Within r²SCAN, interstitial Ru diffusion in alpha-Al2O3 (path: the lowest for long-range travel within one plane, charge +1) (remark: a rival form or path lies close; not checked against measurements) is found to have an activation volume for migration (positive when the barrier increases with pressure) of 4.1 Å³.
Within r²SCAN, interstitial As diffusion in ordered Hf0.5Zr0.5O2 (Pc) (an ordered alloy, path: the lowest for long-range travel along one line, charge -1) (remark: a rival form or path lies close; not checked against measurements) is found to have an activation volume for migration (positive when the barrier increases with pressure) of -2.9 Å³, a rate of change of the diffusion barrier with equibiaxial tensile strain in the (001) plane of 103 meV/% and a change in migration barrier per unit tensile strain, uniaxial stress along [100] of -6 meV/%.
Interstitial Pd diffusion in diamond (C) (path: the lowest for long-range travel, charge 0) was studied in HSE (remark: the same calculation in r2SCAN missed its lab check), where its activation volume for migration (positive when the barrier increases with pressure) equals 0.1 Å³, its strain derivative of the migration barrier for biaxial strain in the (001) plane (tensile positive), minimum over orientations equals -24 meV/%, its biaxial strain sensitivity of the activation energy for migration, (001) plane, tension positive, signed maximum over orientations equals 7 meV/%, its minimum strain derivative of the migration barrier over orientations, uniaxial stress along [110] (tensile strain positive) equals -380 meV/% and its maximum strain derivative of the migration barrier over orientations, uniaxial stress along [110] (tensile strain positive) equals 383 meV/%.